At the hybrid DFT (HSE06) level, In3Ga2P3As2 in No. 44 (under biaxial strain of +2% in the (001) plane) shows a calculated smallest direct gap of 1.053 eV, an energy relative to the unstrained cell of 6.243 meV/atom and a mean in-plane stress, positive in tension of 1.995 GPa.
At the HISS level, ordered In0.75Al0.25Sb in No. 160 shows a calculated smallest direct gap of 1.123 eV.
At the r²SCAN+D3(BJ) level, rhombohedral Bi2Te3 in R-3m (at 4.5 GPa) shows a calculated smallest direct gap of 0.468 eV. When Bi2Te3 (R-3m) at ambient pressure is measured, the smallest direct gap is 0.18 eV.
According to HSEsol, ordered CaS0.25Se0.75 in No. 123 (fixed Sr4SSe3 cell) has a calculated smallest direct gap of 3.319 eV.